Calculated properties

| crystal | symmetry | functional | bulk modulus K [GPa] |
|---|---|---|---|
| Li7YZr2N6 | P-31m | r2SCAN | 132 |